Simulation summary

Q: What does PBE give for the TiC/HfO2(1.8 nm)/SiO2(0.7 nm) MOS structure whose oxygen and contact planes respectively contain 1 N and 4 Hf?
A: The threshold voltage is -0.388 V, the channel charge density is 17.9 10¹²/cm², the effective work function φ_eff is 3.82 eV and the work of separation W_sep is 4.91 J m⁻².

Task: estimate the PBE result for TiN/HfO2/SiO2 (t_HfO2 = 1.8 nm, t_SiO2 = 0.5 nm, O plane with 3 N).
Answer: threshold voltage -0.00207 V, channel charge density 13.5 10¹²/cm², effective work function φ_eff 4.19 eV and work of separation W_sep 6.93 J m⁻²

Q: What does LDA give for MoC on 1.9 nm HfO2 and 0.7 nm SiO2, oxygen plane with 3 N, contact plane with 4 Al?
A: The threshold voltage is -0.493 V, the log₁₀(J_gate) is -0.897 A/cm², the effective work function φ_eff is 3.71 eV and the work of separation W_sep is 6.67 J m⁻².